Within transition-state theory on ωB97M-V//r2SCAN+rVV10, the reaction O-H* + Ru(tmm)(CO)3 → O-Ru(CO)3(tmm·H)* (Ru(tmm)(CO)3 = tricarbonyl(trimethylenemethane)ruthenium) at a full inhibitor layer of benzoic acid (bound by PhCOOH + OH* → C7H5O2* + H2O; 0.7 per nm²) on methylated amorphous SiO₂ as a model for SiOCH, with 2.8 Si–CH₃ nm⁻² and 1.4 OH nm⁻² (10 Pa gas pressure, 1.45 nm² cell) (remark: not checked against measurements; one patch of a glass that a learned potential made; the slab may have a lower form; with estimated vibrations) is found to have a base-10 logarithm of the unimolecular rate constant from the adsorbed state in s⁻¹ at 250 °C of -6.6.
Within transition-state theory on rev-vdW-DF2//r2SCAN+rVV10, the reaction [C5H4N]* + Ru(tmm)(CO)3 → [C5H4N]Ru(tmm)(CO)2* + CO (Ru(tmm)(CO)3 = tricarbonyl(trimethylenemethane)ruthenium) at a full inhibitor layer of pyridine (bound by pyridine → C5H4N* + ½ H2; 4.7 per nm²) on clean tungsten (110) surface (10 Pa gas pressure, 1.48 nm² cell) (remark: not checked against measurements; from a constrained structure, not a true saddle; other bonds change too; with estimated vibrations) is found to have a base-10 logarithm of the unimolecular rate constant from the adsorbed state in s⁻¹ at 250 °C of -17.0.